Crystal & Case & Theory & Remark & Result \\
\hline
adsorbate-free Si(100)-p(2×2), buckled dimers & etch step CH3Cl(g) → CH3 (on 1 Si) + Cl (on 1 Si) (CH3Cl breaking its C-Cl bond), 1.18 nm² cell & r2SCAN+rVV10 & not checked against measurements & adsorption energy before reaction (negative if bound) -0.68 eV; reaction energy (from the separated reactants to the product) -3.30 eV \\
amorphous SiO$_2$ surface bearing 4.1 OH per square nanometer & etch step (*O)SiF3 + COF2(g) → *OCOF + SiF4(g) (COF2 breaking the last Si-O back bond; once the site has reacted with 2 HF), at the Si that starts bonded to F at 1.56, F at 1.57, F at 1.57 and O at 1.60 Å, whose 1.60 Å bond breaks, 1.45 nm² cell & HSE06-D3(BJ)//r2SCAN+rVV10 with a ωB97M-V cluster correction & not checked against measurements; one patch of a glass that a learned potential made; one site of one small amorphous model; the surface is metastable, as it has a lower form & adsorption energy before reaction (negative if bound) -0.41 eV; reaction energy (from the separated reactants to the separated products) -0.14 eV; reaction energy (from the separated reactants to the adsorbed products, before desorption) -0.43 eV \\